When Ba₂ZnTeO₆ [C2/m] is calculated with r2SCAN+rVV10, the net magnetic moment is 0.00 μB per atom.